Computed values

Compound  Space group  Method  Root-mean-square displacement of scandium atoms along a at 298 K [Å]  rms displacement of Sc along the b axis at 298 K [Å]  rms displacement of Sc along c at 298 K [Å]  Root-mean-square displacement of nitrogen atoms along a at 298 K [Å]  rms displacement of N along the b axis at 298 K [Å]  rms displacement of N along c at 298 K [Å]
Sc$_4$N$_2$S$_3$  C2/m  DFT (r2SCAN)  0.074  0.069  0.073  0.082  0.073  0.077